With r2SCAN on HSE06 geometries, we obtain for Sr on Hf's site next to Y on Hf's site in HfZrO4 [Pc] (polar orthorhombic phase, Hf and Zr in alternate (001) planes, charge 0, spin 1/2, about C1 symmetry, nucleus: Y with 8 O at 2.11 to 2.53 Å, part of the defect, 4.35 Å from the atom with the most spin) (remark: a lower, rearranged state exists; the isotropic part lacks core polarization) a ⁸⁹Y Fermi contact coupling a_iso of -0.34 MHz and an anisotropic ⁸⁹Y hyperfine parameter b (A∥ = a + 2b) of -0.42 MHz.
Calculations on F on O's site next to Hf on Y's site in cubic Y2O3 [Ia-3] (charge -1, spin 1/2, on the Y site with 6 O at a mean 2.28 Å, about C1 symmetry, nucleus: Y with 6 O at 2.24 to 2.39 Å, 3.77 Å from the atom with the most spin) with HSE06 hybrid DFT (remark: hardly checked against measurements for such a metal; the orbital term is left out, and may be large; the isotropic part lacks core polarization) yield a ⁸⁹Y Fermi contact coupling a_iso of -26.8 MHz and an anisotropic ⁸⁹Y hyperfine parameter b (A∥ = a + 2b) of -3.03 MHz.